[r2SCAN+rVV10] amorphous Ti61Ta33Nb6 oxide (remark: a learned potential made the glass): density ρ = 5.42 g/cm³
[DFT-r2SCAN] amorphous Fe70B24Co6 (remark: a learned potential made the glass): density ρ = 7.34 g/cm³